DFT results

## ZrHfN₂ (P6̄m2)
PET-MAD-S 1.6 (machine-learned potential) results
formation energy from the elements: -1.95 eV atom⁻¹

## Nb₂YBa₃O₉ (P3̄m1)
HSE06 hybrid DFT results
electronic density of states near the Fermi level (within about 0.4 eV): 0.213 states/eV per atom

## CdSnAsSb (Cm)
DFT (PBEsol) results
Debye characteristic temperature from elastic data: 183.6 K

## Au₂Pd₉Mn (P4/mmm), cadmium incorporated on the gold sublattice (CdAu), 1-in-8 replacement
DFT (PBEsol) results
ΔE_sub: -0.90 eV

## ScSbO4 (P21/c), (001) surface, 13.2 Å film
DFT (PBEsol) results
electron affinity χ: 4.82 eV

## Cu₃Ag₂ (P4/nmm), cadmium incorporated on the silver sublattice (CdAg) (13-fold site), 1-in-16 replacement
rVV10 results
remark: doubtful: it includes the strain energy of another functional's geometry
ΔE_sub: -0.19 eV

## Zn₂CdS₃(100) surface (Imm2), d_slab = 7.7 Å
HSE06 hybrid DFT results
electron affinity χ: 3.52 eV

## YInAl2N4 (I-4), neutral H interstitial, 40-atom cell, from the pure elements
DFT-LDA results
remark: doubtful: it includes the strain energy of another functional's geometry
formation energy: 0.90 eV

## Co₄Fe (R3̄m)
r2SCAN meta-GGA results
electronic density of states near the Fermi level (within about 0.2 eV): 0.720 states/eV per atom
DOS spin polarization near EF: -65.45 %
largest on-site spin moment: 2.866 Bohr magnetons

## Ca3SO5 (Imm2)
HSE06 hybrid DFT results
average S nearest-neighbor distance: 1.710 Å

## PtIrBaO₆(112̄0) surface (P312), d_slab = 7.9 Å
optB88-vdW results
calculated band-gap energy: 0.00 eV

## CaBiO2Cl (P21/m), (001) surface, 14.9 Å film
GW (G0W0 from PBE) results
remark: doubtful
calculated band-gap energy: 5.17 eV

## Pt3AuZn2 (P4/mmm)
HSE06 hybrid DFT results
calculated band-gap energy: 0.00 eV

## RhIrBaB₂ (I4̄m2)
vdW-DF3-opt1 results
electronic density of states near the Fermi level (within about 0.4 eV): 0.274 states/eV per atom

## AlSiO₃ (P3̄1m)
TASK results
hole eff. mass (directional harmonic avg.): 1.010 m0

## Cu₂MgCa₂ (P3̄m1), neutral missing copper atom (VCu), 30-atom simulation cell, with respect to the elemental phases
AM05 results
remark: doubtful: it includes the strain energy of another functional's geometry
formation energy: 0.04 eV